* ZrO2 (P42/nmc), +2% uniaxial strain along [110], other dimensions held: PBEsol computed minimum vertical band gap 3.908 eV; vs expt.: ZrO2 (tetragonal, P42/nmc): smallest direct gap = 5.87 eV (film, nanostructure, 5 nm layers in Al2O3 nanolaminate, Al2O3 absorption subtracted, optical transmission and reflection)
* In₄GaAsSb₄ (R3m, #160): vdW-DF-cx cell volume per atom 33 A^3/atom
* Li₂MnN₂ (P3̄m1, #164), -0.75% [11̄00] uniaxial strain: PBEsol net magnetization 0.6 μ_B/atom
* GaAlBAs₃ (C222₁, #20): PBE electron band mass 0.31 m_e